NaAgIn2Se3Te in P1 by r2SCAN (remark: doubtful: the cell and its end members may not have kept one structure) -> excess enthalpy over a mechanical mixture of C2 Ag2In2Se3Te and C2 Na2In2Se3Te 9.260 meV per atom